amorphous SiO$_{2}$ surface with 4.1 fluorine atoms per square nanometer, etch step (*O)2SiF2 + CF2(g) → (*O)SiF2-CF2-*O (CF2 inserting into the Si-O back bond), starting coordination of one Si at the site: 2 F at 1.56, 1.58 Å + 2 O at 1.60, 1.61 Å, scissile bond 1.61 Å, A$_{cell}$ = 1.45 nm² by HSE06-D3(BJ)//r2SCAN+rVV10 (remark: one edge is a state of the slab's back; one patch of a glass that a learned potential made; one site of one small amorphous model; the surface is metastable, as it has a lower form) -> calculated initial thin-slab band gap including surface states 7.63 eV, E$_{HOMO}$ (slab, before reaction, vs. vacuum) -9.82 eV, position of the slab's lowest empty level prior to reaction, with the vacuum level set to zero -2.19 eV, calculated HOMO–LUMO gap of the thin slab at the transition state, including surface states 7.20 eV, calculated energy gap E$_{g}$ of the thin slab with its surface states after reaction, before product desorption 7.45 eV
amorphous Si3N4 with 4.3 NH2 and 4.3 NH per nm², etch step (*N)2SiF2 + HF(g) + NH3(g) → (*N)SiF3 + *NH + NH3(g) (HF breaking the Si-N back bond, with NH3 as the proton's relay; once the site has reacted with 1 HF), at the Si that starts bonded to F at 1.59, F at 1.61, N at 1.73 and N at 1.75 Å, whose 1.75 Å bond breaks, 1.16 nm² cell by HSE06-D3(BJ)//r2SCAN+rVV10 (remark: its edge-sharing tetrahedra may be unusually reactive; one patch of a glass that a learned potential made; one site of one small amorphous model; the surface is metastable, as it has a lower form) -> calculated thin-slab E$_{gap}$ incl. surface states after reaction and desorption of any volatile product 4.84 eV, highest occupied orbital energy ε$_{HOMO}$ of the slab relative to E$_{vac}$ (post-step, any volatile product removed) -5.79 eV, lowest unoccupied energy level of the slab relative to vacuum after the reaction step and removal of any gaseous product -0.95 eV